DFT results

TiSn2S3Se3 in R3, No. 146
functional: PET-OMat-S+D3(BJ) (machine-learned potential)
volume: 22.9 A^3/atom